First-principles data

Compound; Space group; Case; Theory; Remark; Result; experimental value
Ni3Pd; Cmmm; at 16 GPa; WC; doubtful: the average over energy may be far from the value at the Fermi level itself, and can even change the other way; density of states within about 0.2 eV of the Fermi level 1.409 states/eV per atom; -
TaNb3As2P2; Cm; +2.25% biaxial strain in the (010) plane; PET-OMat-S (machine-learned potential); -; "energy relative to the unstrained cell 13.62 meV/atom; mean in-plane stress, positive in tension 5.571 GPa"; -
PtS2; P-3m1; -; DFT (LDA); -; formation energy -0.55 eV/atom; formation enthalpy = -108.8 kJ/mol
Ba2Pt5Pd5; Cmmm; -; PET-OMat-S (machine-learned potential); -; bulk modulus 123 GPa; -